Computed values

LDA run on AuIrS2 (No. 166), ε_[0001] = -1%, uniaxial finished: calculated E_gap = 0.91 eV
MACE-MPA-0 (machine-learned potential) run on MgCa2S3 (No. 71) finished: Voigt–Reuss–Hill shear modulus = 40.04 GPa, Young's modulus (Voigt–Reuss–Hill average) = 98.27 GPa, isotropic Poisson ratio (VRH) = 0.227, aggregate compressional wave velocity VP = 6.634 km s⁻¹, polycrystalline shear wave velocity = 3.942 km s⁻¹, Debye temperature ΘD from the average sound velocity = 467.0 K